DFT results

According to r2SCAN, DyP5 (P21/m) (at 600 K) has a phononic part of the thermal conductivity of 3.7 W/(m·K), a lattice contribution to thermal conductivity in the isotopically pure limit of 3.7 W/(m·K), a lattice thermal conductivity at a grain size of 100 nm of 2.4 W/(m·K), a thermal diffusivity α (lattice only) of 1.9 mm²/s, an isochoric heat capacity per unit volume of 1.95 MJ/(m³ K) and an anharmonic phonon linewidth as a percentage of phonon frequency (weighted by heat capacity) of 2.1.
According to r2SCAN, TiAl3-type VPt$_{3}$ (at 300 K) (remark: metallic, and in good metals electrons carry most of the heat; the lattice part leaves out scattering by electrons, so may be too high) has a κ$_{ph}$ ∥ a of 6.3 W/(m·K), a κ$_{L}$,b of 6.3 W/(m·K) and a lattice thermal conductivity κ$_{l}$ in the c direction of 5.7 W/(m·K).
According to r2SCAN, gallium orthotantalate (C2/m, No. 12) (at 300 K) has a phononic part of the thermal conductivity of 7.3 W/(m·K), a lattice contribution to thermal conductivity in the isotopically pure limit of 7.3 W/(m·K), a lattice thermal conductivity at a grain size of 100 nm of 4.5 W/(m·K), a thermal diffusivity α (lattice only) of 2.9 mm²/s, an isochoric heat capacity per unit volume of 2.47 MJ/(m³ K) and an anharmonic phonon linewidth as a percentage of phonon frequency (weighted by heat capacity) of 2.2.
At the r2SCAN+rVV10 level, luzonite-type In3GaAs4 (P-43m) (at 600 K) shows a phononic part of the thermal conductivity of 7.7 W/(m·K), a lattice contribution to thermal conductivity in the isotopically pure limit of 7.7 W/(m·K), a lattice thermal conductivity at a grain size of 100 nm of 3.8 W/(m·K), a thermal diffusivity α (lattice only) of 5.0 mm²/s, an isochoric heat capacity per unit volume of 1.53 MJ/(m³ K) and an anharmonic phonon linewidth as a percentage of phonon frequency (weighted by heat capacity) of 2.3.
At the r2SCAN+rVV10 level, NbSe$_{2}$Cl$_{2}$ (P$\bar{1}$, No. 2) (at 600 K) shows a phononic part of the thermal conductivity of 2.2 W/(m·K), a lattice contribution to thermal conductivity in the isotopically pure limit of 2.2 W/(m·K), a lattice thermal conductivity at a grain size of 100 nm of 1.7 W/(m·K), a thermal diffusivity α (lattice only) of 1.3 mm²/s, an isochoric heat capacity per unit volume of 1.71 MJ/(m³ K) and an anharmonic phonon linewidth as a percentage of phonon frequency (weighted by heat capacity) of 3.2.
At the r2SCAN+rVV10 level, ordered Mg$_{0.5}$Zn$_{0.5}$Se (Pna2$_{1}$, No. 33) (at 300 K) shows a phononic part of the thermal conductivity of 11 W/(m·K), a lattice contribution to thermal conductivity in the isotopically pure limit of 12 W/(m·K), a lattice thermal conductivity at a grain size of 100 nm of 5.1 W/(m·K), a thermal diffusivity α (lattice only) of 7.0 mm²/s, an isochoric heat capacity per unit volume of 1.59 MJ/(m³ K) and an anharmonic phonon linewidth as a percentage of phonon frequency (weighted by heat capacity) of 0.89.
At the r2SCAN+U level, Ni$_{2}$VO$_{3}$(PO$_{4}$) (Cm, No. 8) (at 300 K) shows a phononic part of the thermal conductivity of 3.5 W/(m·K), a lattice contribution to thermal conductivity in the isotopically pure limit of 3.6 W/(m·K), a lattice thermal conductivity at a grain size of 100 nm of 2.7 W/(m·K), a thermal diffusivity α (lattice only) of 1.4 mm²/s, an isochoric heat capacity per unit volume of 2.61 MJ/(m³ K) and an anharmonic phonon linewidth as a percentage of phonon frequency (weighted by heat capacity) of 3.2.
According to r2SCAN, V$_{9}$S$_{8}$ (P1, No. 1) (at 300 K) has a κ$_{ph}$ ∥ a of 9.2 W/(m·K), a κ$_{L}$,b of 6.6 W/(m·K) and a lattice thermal conductivity κ$_{l}$ in the c direction of 9.2 W/(m·K).
At the r2SCAN level, Ag2BiAlS4 (Pmn21) (at 300 K) shows a phononic part of the thermal conductivity of 0.68 W/(m·K), a lattice contribution to thermal conductivity in the isotopically pure limit of 0.68 W/(m·K), a lattice thermal conductivity at a grain size of 100 nm of 0.56 W/(m·K), a thermal diffusivity α (lattice only) of 0.43 mm²/s, an isochoric heat capacity per unit volume of 1.59 MJ/(m³ K) and an anharmonic phonon linewidth as a percentage of phonon frequency (weighted by heat capacity) of 5.5.
According to r2SCAN, magnesium boronitride (P6$_{3}$/m, No. 176) (at 600 K) has a κ$_{ph}$ ∥ a of 6.7 W/(m·K), a κ$_{L}$,b of 6.7 W/(m·K) and a lattice thermal conductivity κ$_{l}$ in the c direction of 6.3 W/(m·K).
At the r2SCAN+U level, ZnNi$_{9}$O$_{10}$ (P$\bar{1}$, No. 2) (at 600 K) shows a phononic part of the thermal conductivity of 9.6 W/(m·K), a lattice contribution to thermal conductivity in the isotopically pure limit of 9.7 W/(m·K), a lattice thermal conductivity at a grain size of 100 nm of 6.8 W/(m·K), a thermal diffusivity α (lattice only) of 2.3 mm²/s, an isochoric heat capacity per unit volume of 4.26 MJ/(m³ K) and an anharmonic phonon linewidth as a percentage of phonon frequency (weighted by heat capacity) of 4.2.
At the r2SCAN+U level, KCrV$_{2}$O$_{7}$ (P2/c, No. 13) (at 300 K) shows a κ$_{ph}$ ∥ a of 1.3 W/(m·K), a κ$_{L}$,b of 4.7 W/(m·K) and a lattice thermal conductivity κ$_{l}$ in the c direction of 6.0 W/(m·K).
According to r2SCAN, Ba3LaRhO6 (R-3c) (at 300 K) has a phononic part of the thermal conductivity of 4.4 W/(m·K), a lattice contribution to thermal conductivity in the isotopically pure limit of 4.5 W/(m·K), a lattice thermal conductivity at a grain size of 100 nm of 3.2 W/(m·K), a thermal diffusivity α (lattice only) of 2.1 mm²/s, an isochoric heat capacity per unit volume of 2.14 MJ/(m³ K) and an anharmonic phonon linewidth as a percentage of phonon frequency (weighted by heat capacity) of 2.1.
According to r2SCAN, delta-gadolinium disilicate (Pnma, No. 62) (at 600 K) has a phononic part of the thermal conductivity of 2.5 W/(m·K), a lattice contribution to thermal conductivity in the isotopically pure limit of 2.6 W/(m·K), a lattice thermal conductivity at a grain size of 100 nm of 2.0 W/(m·K), a thermal diffusivity α (lattice only) of 0.92 mm²/s, an isochoric heat capacity per unit volume of 2.77 MJ/(m³ K) and an anharmonic phonon linewidth as a percentage of phonon frequency (weighted by heat capacity) of 3.8.
At the r2SCAN+rVV10 level, Cu2InGaTe2Se2 (C2) (at 300 K) shows a κ$_{ph}$ ∥ a of 5.3 W/(m·K), a κ$_{L}$,b of 5.5 W/(m·K) and a lattice thermal conductivity κ$_{l}$ in the c direction of 5.8 W/(m·K).
According to r2SCAN, orthorhombic inverse perovskite Ca$_{3}$SiO (Pnma, No. 62) (at 300 K) has a phononic part of the thermal conductivity of 3.4 W/(m·K), a lattice contribution to thermal conductivity in the isotopically pure limit of 3.5 W/(m·K), a lattice thermal conductivity at a grain size of 100 nm of 3.1 W/(m·K), a thermal diffusivity α (lattice only) of 1.9 mm²/s, an isochoric heat capacity per unit volume of 1.79 MJ/(m³ K) and an anharmonic phonon linewidth as a percentage of phonon frequency (weighted by heat capacity) of 2.7.